Computed values

Compound  Symmetry  Case  Theory  Result
SnGe3O8  Immm  Al on Ge's site  the study of a defect (r²SCAN, against HSE06's band edges, with one trapped carrier's self-interaction removed)  defect's formation energy in mid-gap, under the growth that favours it 0.67 eV
ordered In1.5Ga0.5O3  Ia-3, #206  Ge interstitial (Ge_{i})  the study of a defect (r²SCAN, against HSE06's band edges)  defect's formation energy in mid-gap, under the growth that favours it -0.14 eV; interstitial's formation energy in mid-gap, from its element -0.14 eV
YSc3O6  Ia-3, #206  Fe incorporated on the Sc sublattice (Fe_{Sc})  the study of a defect (r²SCAN, against HSE06's band edges)  defect's formation energy in mid-gap, under the growth that favours it 0.66 eV
MgTa2N3  P63/mcm, #193  Li interstitial (Li_{i})  the study of a defect (r²SCAN, against HSE06's band edges)  defect's formation energy in mid-gap, under the growth that favours it 4.62 eV; interstitial's formation energy in mid-gap, from its element 4.55 eV
zinc-blende InSb  F-43m  interstitial Se  the study of a defect (r²SCAN, against HSE06's band edges)  defect's formation energy in mid-gap, under the growth that favours it 1.55 eV; interstitial's formation energy in mid-gap, from its element 0.68 eV
M-yttrium orthotantalate  -  P interstitial (P_{i})  the study of a defect (r²SCAN, against HSE06's band edges)  defect's formation energy in mid-gap, under the growth that favours it 3.00 eV; interstitial's formation energy in mid-gap, from its element 2.75 eV
moganite-type aluminium orthophosphate  -  F interstitial (F_{i})  the study of a defect (r²SCAN, against HSE06's band edges, with one trapped carrier's self-interaction removed)  defect's formation energy in mid-gap, under the growth that favours it 0.40 eV; interstitial's formation energy in mid-gap, from its element -2.27 eV
inverse perovskite Ca3SnO  -  C incorporated on the O sublattice (C_{O})  the study of a defect (r²SCAN, against HSE06's band edges)  defect's formation energy in mid-gap, under the growth that favours it 1.15 eV
Cu2SiTe3  Cc, #9  Zn interstitial (Zn_{i})  the study of a defect (r²SCAN+rVV10, against HSE06's band edges)  defect's formation energy in mid-gap, under the growth that favours it 2.43 eV; interstitial's formation energy in mid-gap, from its element 1.51 eV
Sr3PdAs2  Pnma, #62  N interstitial (N_{i})  the study of a defect (r²SCAN+rVV10, against HSE06's band edges)  defect's formation energy in mid-gap, under the growth that favours it 1.09 eV; interstitial's formation energy in mid-gap, from its element 0.06 eV
CdBe4Te5  I-4m2, #119  In incorporated on the Cd sublattice (In_{Cd})  the study of a defect (r²SCAN+rVV10, against HSE06's band edges)  defect's formation energy in mid-gap, under the growth that favours it 0.80 eV; defect's formation energy in mid-gap on its cheapest site, under the growth that favours it 0.80 eV
BeCdSi2As4  I-4, #82  Cu incorporated on the Cd sublattice (Cu_{Cd})  the study of a defect (r²SCAN, against HSE06's band edges)  defect's formation energy in mid-gap, under the growth that favours it -0.22 eV